First-principles data

With PBEsol, we obtain for Sr2TiZrO6 (C2/m) a formation energy of -3.31 eV per atom.

Calculations on PbMoF6 (R-3) with PBEsol yield a formation energy of -2.38 eV per atom.

Calculations on Ca2Mg2AsSe2Cl (Imm2) with WC (remark: doubtful: it includes the strain energy of another functional's geometry) yield a formation energy of -1.49 eV per atom.

With PET-OMAD-S (machine-learned potential), we obtain for Al5As3Sb2 (R3m) a formation energy of -0.27 eV per atom.

Calculations on MgAg2Zn (P4/mmm) with HSE06 (remark: doubtful: it includes the strain energy of another functional's geometry) yield a formation energy of -0.14 eV per atom.

With r²SCAN+D3(BJ), we obtain for rock salt InSe a formation energy of -0.57 eV per atom. When InSe (phase not stated) is measured, the formation enthalpy is -118 kJ/mol, or -0.6115 eV/atom (298.15 K).

With HSE06, we obtain for CdHg2BeS4 (Cm) a formation energy of -0.55 eV per atom.

Calculations on Ti2Ge (I4/mmm) with PET-OMAD-S (machine-learned potential) yield a formation energy of -0.53 eV per atom.